formula	case	theory	remark	result
amorphous HfO2 with 6.7×10¹⁴ OH/cm²	reaction Hf(NMe2)4 → HfC8H24N4(H)* (in which the surface's O-H bond parts, with what it took from the surface in brackets; Hf(NMe2)4 = tetrakis(dimethylamido)hafnium) at a full inhibitor layer of dichlorodimethylsilane (bound by SiMe2Cl2 + H* → SiC2H6Cl* + HCl; 3.3 per nm²), less one molecule per cell,, 1.19 nm² supercell	rev-vdW-DF2//r2SCAN+rVV10	not checked against measurements; a product has no bond to the surface, and might desorb; one patch of a glass that a learned potential made	reaction energy (from the separated reactants to the adsorbed products) -0.44 eV
amorphous SiO2 with 4.1×10¹⁴ OH/cm²	reaction O-H* + Co(iPr-amd)2 → O-Co(iPr-amd)* + HiPr-amd (Co(iPr-amd)2 = bis(N,N'-diisopropylacetamidinato)cobalt), 1.45 nm² supercell	optB88-vdW//r2SCAN+rVV10	not checked against measurements; its electronic state is in doubt; one patch of a glass that a learned potential made; the slab has a lower form	reaction energy (from the separated reactants to the separated products) -0.62 eV